When an O atom (bonded to 1 In, 1 Ga and 2 Zn; 2.88 Å from the defect) at an O vacancy (charge +2; the missing O was bonded to 1 In, 1 Ga and 2 Zn; nearest metals Zn at 2.1 Å, Zn at 2.3 Å, In at 2.5 Å, Zn at 3.0 Å and Ga at 3.1 Å) in InGaZnO4 (amorphous, quench rate = 3 K/ps) is calculated with LAK on r2SCAN geometries (remark: such values missed their lab check; a learned potential made the glass; includes a lasting rearrangement of the glass; the sign means little, as η is near 1), the ¹⁷O quadrupole coupling constant (C_Q) is -1.83 MHz.